First-principles data

Ru4Nb5Hf3 [I4/mmm], -2% uniaxial strain along [001]
functional: DFT-PBEsol
remark: without LO-TO splitting
highest phonon wavenumber at q = 0 (without LO–TO splitting): 229 cm⁻¹

GaInAs2 [P3m1]
functional: DFT-r2SCAN
E_form: -0.39 eV atom⁻¹

SnRu3Zr2 [P-3m1]
functional: DFT-PBEsol
bulk modulus: 208 GPa

Pt3YGe [P4mm]
functional: DFT-PBEsol
electron-phonon resistivity at 300 K: 17.6 micro-ohm cm

ZnCd4S3Te2 [R3m]
functional: rev-vdW-DF2
calculated band gap: 0.00 eV

AgMoFr2I6 [Fm-3m]
functional: r2SCANh
calculated band gap: 1.61 eV

CuZn [P-6m2]
functional: PBEsol+SOC
density of states within about 0.2 eV of the Fermi energy: 0.302 states/eV per atom

1T-tantalum disulfide [P-3m1]
functional: vdW-DF-cx
density of states within about 0.2 eV of the Fermi energy: 0.469 states/eV per atom
mean Fermi speed: 5.560 10⁵ m/s